Computed values

Q: What does HSE12s give for an Ir$_2$Ni$_5$Ga(110) slab [No. 69] (4.2 Å thick film) (remark: doubtful: it includes the strain energy of another functional's geometry)?
A: The surface formation energy is 0.1 J m⁻².

Task: estimate the HSE06 hybrid DFT result for a Mn$_3$Zn$_2$Ga$_2$(100) slab [No. 12] (13.4 Å thick film) (remark: doubtful: it includes the strain energy of another functional's geometry).
Answer: surface formation energy 1.2 J m⁻²